Compound & System & Functional & Remark & Result \\
\hline
a-SiO$_2$ with an OH site density of 4.1 sites/nm² & reaction O-H* + Mo(C6H6)2 → O-Mo(C6H6)(C6H6·H)* at a full inhibitor layer of bis(dimethylamino)dimethylsilane (bound by SiMe2(NMe2)2 + H* → SiC4H12N* + C2H7N; 2.1 per nm²), less one molecule per cell,, 1.45 nm² cell, gas at 10 Pa & transition-state theory on rev-vdW-DF2//r²SCAN+rVV10 & not checked against measurements; a spectator ligand has slipped on or left its metal; a structure isn't fully relaxed; one patch of a glass that a learned potential made; the reference layer relaxed to a lower form; the slab has a lower form; with estimated vibrations & log10 of the site-normalized forward reaction rate in s⁻¹ at 250 °C, treating the reaction as irreversible -13.0 \\
one Cl atom replacing one O atom in a-InGaZnO$_4$ at a reduced density of 5.53 g/cm³ & at an O site originally bonded to Zn at 2.07 Å, In at 2.09 Å, In at 2.15 Å, Zn at 2.17 Å & HSE06 (relaxed in HSE06) & a learned potential made the glass; not checked against measurements; one site in one model & E$_{CBM}$ - E(+/-) -0.36 eV \\